r²SCAN+rVV10 run on Rb2Pm2PaS6 [C2/m] finished: ΔHf = -2.07 eV/atom
r²SCAN run on NbFe4Pt [F-43m] finished: ΔHf = -0.19 eV/atom
r²SCAN run on ErNiSn [Pnma] finished: ΔHf = -0.71 eV/atom
r²SCAN+rVV10 run on C5H3BrN2S [P21/c] finished: ΔHf = 0.10 eV/atom
r²SCAN+rVV10 run on C2H6P2S6 [P21/c] finished: ΔHf = -0.20 eV/atom
r²SCAN run on V4Fe2N [Fd-3m] finished: ΔHf = -0.48 eV/atom
r²SCAN+rVV10 run on C9H8O4S [P-1] finished: ΔHf = -0.40 eV/atom
r²SCAN+rVV10 run on Sr6Sn2NSe [Fm-3m] finished: ΔHf = -1.05 eV/atom